Computed values

| Compound | Symmetry | System | Method | Remark | Result |
|---|---|---|---|---|---|
| a-InGaO (In:Ga = 1:5) | - | metal with a share of the trapped electrons at interstitial H (charge -1; with two electrons trapped on metals) | LAK on r²SCAN geometries | such values missed their lab check, which had only other elements; a learned potential made the glass; some sites include a lasting rearrangement of the glass; most sites are probably less stable than at charge +1 | size of the quadrupole coupling C_Q of ¹¹⁵In (mean over 8 sites where that is In) 345 MHz; size of the quadrupole coupling C_Q of ¹¹⁵In (lowest of 8 sites where that is In) 227 MHz; size of the quadrupole coupling C_Q of ¹¹⁵In (highest of 8 sites where that is In) 407 MHz; scatter (1σ) of the size of the quadrupole coupling C_Q of ¹¹⁵In (over 8 sites where that is In) 59 MHz |
| bare (111)-oriented rhodium surface | - | ordered monolayer of the thiol C8H18S (R-SH → RS* + ½ H2, R = octyl) | BEEF-vdW on rev-vdW-DF2 geometries | this kind of calculation missed its lab check | packing density with the lowest energy per molecule (out of 4.02, 4.6 and 5.36) 4.02 molecules/nm² |
| cyclo[C(CH₂CH₃)(SiCl)CHCHCHCH]/δ-Ni₂Si(100), Ni-terminated (axes b < a < c) | - | - | RPBE//rev-vdW-DF2 | the same calculation in rev-vdW-DF2 missed its lab check | formation energy (against CH4(g), SiH4(g), HCl(g) and H2(g)) 6.68 eV |
| ordered Hf₀.₅Zr₀.₅O₂ | Pc | Hf vacancy (V_Hf), polar orthorhombic phase, Hf and Zr in alternate (001) planes, charge -1, spin 1/2, about C1 symmetry, nucleus: O with 1 O at 1.32 Å and 1 Zr at 2.42 Å, part of the defect and with the most spin | r²SCAN on HSE06 geometries | the state is in doubt; in a test radical the isotropic part was over 25% off the all-electron value | isotropic ¹⁷O hyperfine coupling a -83.0 MHz; axial ¹⁷O hyperfine coupling b (A∥ = a + 2b) -101 MHz |
| amorphous SiO₂ film surface with an areal OH density of 4.1/nm² | - | bis(cyclopentadienyl)dimethylhafnium adsorbed on a full inhibitor layer of trimethoxy(propyl)silane (bound by Si(nPr)(OMe)3 + H* → SiC5H13O2* + CH4O; 2.8 per nm²), less one molecule per cell,, surface cell area 1.45 nm², p = 10 Pa | transition-state theory on ωB97M-V//r²SCAN+rVV10 | not checked against measurements; one patch of a glass that a learned potential made; the slab has a lower form; with estimated vibrations | log10 of the equilibrium fractional coverage by the intact molecule, ignoring reactions (250 °C) -6.2 |
| amorphous HfO2 with 6.7 F per nm² | - | MoF6 adsorbed, 1.19 nm² cell, gas at 10 Pa | transition-state theory on r²SCAN+rVV10 | not checked against measurements; includes a rearrangement of the surface; one patch of a glass that a learned potential made; the slab has a lower form | log10 of the equilibrium fractional coverage by the intact molecule, ignoring reactions (250 °C) 0.0 |
| a 3-atom Pd cluster on Cu(111) | - | lowest form found, unreacted with the surface | DFT-PBEsol | the same calculation in r2SCAN+rVV10 missed its lab check | binding energy per atom against isolated adatoms (positive if bound) 0.33 eV; energy to detach one atom as an isolated adatom 0.59 eV; energy per atom relative to the bulk metal 0.65 eV; binding energy per atom against free atoms (positive if bound) 3.80 eV |
| the gas-phase dissociative electron attachment e⁻ + Si(NMe2) → Si⁻ + NMe2 | - | - | ωB97M-V//ωB97X-D3(BJ) | not checked against measurements | thermochemical threshold energy at 0 K 2.66 eV |
| aqueous [GeCl₂(OH)₂(H₂O)] complex | - | triangular bipyramid, multiplicity 1 | B3LYP-D4/C-PCM with 12 explicit outer waters | - | mean bond length from Ge to Cl 2.256 Å; mean bond length from Ge to hydroxide 1.788 Å; mean bond length from Ge to water 2.000 Å; number of hydrogen bonds donated to the outer waters 4; number of hydrogen bonds accepted from the outer waters 3 |
| rutile O₂Sn | - | Sb–Zn defect pair (Sb_Sn–Zn_Sn), charge -1, atom: Zn with 6 O at 2.07 to 2.18 Å, part of the defect | PBEsol ΔSCF on r²SCAN geometries | such values missed their lab check, which had only other elements | core-level Zn 2p binding-energy shift (relative to Zn on Sn's site at charge -2) 0.52 eV |
| gaseous CoCp(CO)(N2) | - | name: carbonyl(cyclopentadienyl)(dinitrogen)cobalt | r²SCAN-D4//ωB97X-D3(BJ) | a ground state's spin is unsure | electronic energy of the triplet relative to the singlet 0.73 eV |
| Σ9 (221)[1-10] symmetric tilt grain boundary in CsCl-type NiAl | - | - | DFT-PBEsol | not checked against measurements; a lower structure may exist; the cut leaves faces that lie above the crystal's plain ones | work of separation 4.16 J/m² |
| transition state in the aqueous cleavage of the Ge-Ge bond of Ge(GeH3)2F-GeH3 (a cluster model of germanium) by water | - | 3 further explicit waters, in pure water, direct path with no adduct; at this point: Ge-O forms, Ge-Ge breaks and H transfer | ωB97M-V/SMD//B3LYP-D4 | - | Ge-Ge Wiberg bond order (bond to the leaving group) 0.08; intrinsic atomic orbital charge on the central Ge 0.92 e; intrinsic atomic orbital charge on the leaving Ge -0.34 e; Ge-O Wiberg bond order (forming bond) 0.56 |
| gaseous RuOCl3 | - | name: trichlorooxoruthenium | ωB97M-V//ωB97X-D3(BJ) | - | Ru 4d share of the orbital emptied by vertical ionization 51 %; Cl 3p share of the orbital emptied by vertical ionization 44 %; O 2p share of the orbital emptied by vertical ionization 4 %; root-mean-square radius of the orbital emptied by vertical ionization 1.8 Å |
| CHNH₂/RhAl(110) with mixed Al/Rh termination | - | - | RPBE//rev-vdW-DF2 | the same calculation in rev-vdW-DF2 missed its lab check | formation energy (against CH4(g), NH3(g) and H2(g)) 1.81 eV |
| third intermediate in the aqueous cleavage of the Si-O bond of SiF3-OB(OH)3⁻ (a cluster model of borosilicate glass) by water | - | 3 further explicit waters, in pure water, associative path; at this point: adduct | ωB97M-V/SMD//B3LYP-D4 | - | Si-O Wiberg bond order (bond to the leaving group) 0.45; intrinsic atomic orbital charge on the central Si 2.02 e; intrinsic atomic orbital charge on the leaving O -0.75 e |
| coincidence interface of Mo(110) with Al-terminated α-Al2O3(0001) | - | 11:4 supercell match, relative rotation 7.1°, with the strain (2.4% and -3.9%) applied to Al₂O₃ | DFT (r2SCAN) | not checked against measurements; an idealized interface; the partner is strained, as a thick film wouldn't be; its electronic or magnetic state is unsure | work of cleaving inside the Mo, leaving its interfacial layer attached 5.93 J/m² |
| MoHCp2 adsorbed on Mo/N-terminated β-Mo2N(001) | - | - | RPBE//rev-vdW-DF2 | the same calculation in rev-vdW-DF2 missed its lab check | formation energy (against Mo(s), CH4(g) and H2(g)) 12.44 eV |
| otherwise H-covered Ge(001) with a (2×1) reconstruction | - | reaction SiCl4(g) → SiCl3* + Cl* (dissociative adsorption) at the two atoms of one dimer (bare Ge and bare Ge), cell cross-section 2.56 nm² parallel to the surface | transition-state theory on HSE06-D3(BJ)//r²SCAN+rVV10 | r2SCAN+rVV10 missed its lab check on barriers | log10 of the rate of crossing the barrier in s⁻¹ (from the gas at 1 Torr, per free site, 300 °C) 1.8; log10 of the rate of crossing the barrier in s⁻¹ (from the gas at 1 Torr, per free site, 400 °C) 1.8; log10 of the rate of crossing the barrier in s⁻¹ (from the gas at 1 Torr, per free site, 500 °C) 1.8; log10 of the rate constant of crossing the barrier in s⁻¹ (from the adsorbed state, 300 °C) 7.6; log10 of the rate constant of crossing the barrier in s⁻¹ (from the adsorbed state, 400 °C) 8.3; log10 of the rate constant of crossing the barrier in s⁻¹ (from the adsorbed state, 500 °C) 8.7 |
| amorphous SiOCN with 11% H (modelled as Si40O40N18C10H14) | - | reaction Si-O + HF → Si-F + H-O of one molecule with one Si-O bond, at one 1.63 Å bond picked for a low transition state, with the attacked Si bonded to 4 O, and the leaving O to 2 Si at an angle of 144° to the bond | r²SCAN on r²SCAN+rVV10 geometries | barely checked against measurements; the glass is a bond-switching model; probably about 0.2 eV too low, to judge by coupled cluster on molecules | transition-state energy (relative to the free gas and the empty glass) 0.34 eV; activation barrier (from the molecule's lowest state beside the bond) 0.79 eV |
| As₃La₄ | I4̄3d | r²SCAN geometry | hybrid DFT (HSE06) | without dispersion, so weakly bound layers or chains may lie too far apart | ballistic conductance per area (across the (001) plane) 0.331 ×10¹⁵ S/m²; ballistic conductance per area (across the (110) plane) 0.323 ×10¹⁵ S/m²; ballistic conductance per area (across the (111) plane) 0.325 ×10¹⁵ S/m² |
| amorphous Si3N4 with 4.3 NH2 and 4.3 NH per nm² | - | MoO2Cl2 adsorbed on a full inhibitor layer of CF3COOH (bound by CF3COOH + NH2* → C2O2F3* + NH3; 3.4 per nm²), 1.16 nm² cell, gas at 10 Pa | transition-state theory on rev-vdW-DF2//r²SCAN+rVV10 | not checked against measurements; one patch of a glass that a learned potential made; the slab has a lower form; with estimated vibrations | log10 of the equilibrium fractional coverage by the intact molecule, ignoring reactions (400 °C) -9.7 |
| polar orthorhombic (Pca21) ZrO2 with Gd on 6.25% of the cation sites and compensating vacancies on 1.56% of the O sites | - | (001) film at +3% biaxial strain, one quasi-random Zr30Gd2O63 cell, single domain, axis 1 the long one and 3 along the polarization as counted from fluorite | DFT (LDA) | not checked against measurements | elastic constant C44 72 GPa; elastic constant C55 61 GPa; elastic constant C66 87 GPa |
| free-standing Janus WSSe ML (2H) containing W at one Se site | - | - | r²SCAN+rVV10 with spin–orbit coupling | such values missed their lab check | transition level above valence band (+2/+1) -0.80 eV; transition level below conduction band (+2/+1) 2.38 eV; transition level relative to the vacuum level (+2/+1) -6.23 eV; transition level above valence band (+1/0) 0.47 eV; transition level below conduction band (+1/0) 1.11 eV; transition level relative to the vacuum level (+1/0) -4.96 eV |
| intermediate structure of antiparallel bilayer HfSe₂ halfway between its AbC-AcB and AbC-BaC states | - | stacking listed bottom to top, anions in uppercase, symmetric dual-gate doping, electronic temperature 300 K, fixed atomic positions | DFT (LDA) | not checked against measurements | electronic free energy relative to AbC AcB stacking with 3×10¹³ electrons per cm² 12.19 meV per unit cell |
| the gas-phase reaction ScCp2F → ScCp2 + F | - | - | a collision-limit estimate on r²SCAN-D4//PBE0-D3(BJ) | not checked against measurements | log10 of an upper bound on the high-pressure rate constant in s⁻¹ (200 °C) -51.7; log10 of an upper bound on the high-pressure rate constant in s⁻¹ (300 °C) -39.7; log10 of an upper bound on the high-pressure rate constant in s⁻¹ (400 °C) -31.3 |
| a-InZnO (In:Zn = 1:3) | - | O atom (bonded to 1 In and 3 Zn; 2.63 Å from the defect) at an O vacancy holding two H (charge 0; as two H on metals; the missing O was bonded to 3 In and 1 Zn; nearest metals In at 2.1 Å, Zn at 2.1 Å, In at 2.2 Å, In at 2.6 Å and Zn at 2.9 Å) | HSE06 on r²SCAN geometries | such values missed their lab check; a learned potential made the glass | quadrupole coupling C_Q of ¹⁷O 2.61 MHz |
| SiH2Cl2 adsorbed on Mo(110) | - | - | rev-vdW-DF2 | this method missed its lab check; some starts fell apart, so it may be short-lived | adsorption energy (negative if bound) -2.57 eV; formation energy (against HCl(g), SiH4(g) and H2(g)) -4.17 eV |
| MoSi₂ | I4/mmm | suspended (101)-oriented film, 1.19 nm in thickness,, 12 atomic layers thick, terminated on each side by Si 0.99 Å above the next Mo plane before relaxation, current in the [11̄1̄] direction at 300 K | PBEsol + non-self-consistent spin-orbit coupling on rescaled r²SCAN geometries | not checked against measurements | ballistic conductance per width 6.24 G₀/nm; ballistic conductance per cross-sectional area 0.409 ×10¹⁵ S/m²; ratio to the bulk's ballistic conductance per area 2.64; ratio to the bulk's conductivity (at the same constant relaxation time) 1.42 |
| diamond cubic Si | Fd-3m | Bi on Si's site next to interstitial N, charge +2 | DFT (r2SCAN) | such values missed their lab check; one k-point can split like atoms by about 0.3 eV; the frozen core may make Si's shifts 10 to 20% too large | initial-state Si 2p binding-energy shift from the perfect crystal (one atom 1.3 Å from the defect's centre) 1.59 eV; initial-state Si 2p binding-energy shift from the perfect crystal (one atom 2.0 Å from the defect's centre) 1.64 eV; initial-state Si 2p binding-energy shift from the perfect crystal (mean over 2 atoms 3.1 Å from the defect's centre) 0.52 eV; initial-state Si 2p binding-energy shift from the perfect crystal (mean over 2 atoms 3.4 Å from the defect's centre) 0.60 eV; initial-state Si 2p binding-energy shift from the perfect crystal (one atom 3.6 Å from the defect's centre) 0.81 eV; initial-state Si 2p binding-energy shift from the perfect crystal (one atom 3.7 Å from the defect's centre, the lower in value of 2 sorts there) 0.80 eV |
| dipolar dissociation (DD) channel e⁻ + SiCl₂(OH)₂ → Cl⁻ + [SiCl(OH)₂]⁺ + e⁻ (gas phase) | - | - | B2GP-PLYP-D3(BJ)//ωB97X-D3(BJ) | not checked against measurements | thermochemical threshold energy at 0 K 8.45 eV |
| free-standing hexagonal BN monolayer with one B atom replaced by Ga | - | - | r²SCAN+rVV10 | such values missed their lab check | transition level above valence band (0/-1) 3.77 eV; transition level relative to the vacuum level (0/-1) -2.27 eV |